Computed values

tetragonal Zr2PdGe [P4/mmm, No. 123] was studied in r2SCAN, where its energy of formation equals -0.58 eV per atom. rhombohedral ordered In0.75Al0.25P [R3m, No. 160] (sheared by +0.75% between the [11-20] and [0001] axes) was studied in PBEsol (remark: without LO-TO splitting), where its top optical phonon equals 429 cm⁻¹. Within PBEsol, cubic Li2PdAl [F-43m, No. 216] is found to have an elastic constant C44 of 54.31 GPa, a Poisson's ratio (Hill average) of 0.304, a longitudinal speed of sound in a polycrystal of 5.195 km/s, a transverse speed of sound in a polycrystal of 2.754 km/s and an elastic Debye temperature of 382.6 K. Within HSE06, Ti7MnGe4 [C2/m] (+1.6% biaxial strain in the (001) plane, other dimensions held) is found to have a theoretical band gap of 0.00 eV. Within PBEsol, trigonal InB5P4As2 [P3m1, No. 156] is found to have an energy of formation of -0.20 eV per atom. orthorhombic WMo2C3 [Amm2, No. 38] was studied in LDA (remark: doubtful: it includes the strain energy of another functional's geometry), where its energy of formation equals -0.22 eV per atom. Within rMS-RPBEl, La3In2 [Immm] (-2.4% biaxial strain in the (010) plane) is found to have a theoretical band gap of 0.00 eV. orthorhombic BeZnSe2 [Pmc2_1, No. 26] was studied in DD-r2SCANH, where its theoretical smallest direct gap equals 3.901 eV. Within rVV10, trigonal SnB2O3Br2 [P31m, No. 157] is found to have a volume of 16.9 Å³ per atom. cubic MgHfIrGa [F-43m, No. 216] was studied in TM, where its volume equals 15.9 Å³ per atom. monoclinic Rb2HOCl [P2_1/m, No. 11] was studied in PBEsol, where its highest zone-centre vibration of the computed cell equals 3652 cm⁻¹. tetragonal HfMo2CN2 [I4mm, No. 107] was studied in HSE12s+SOC, where its volume equals 10.8 Å³ per atom.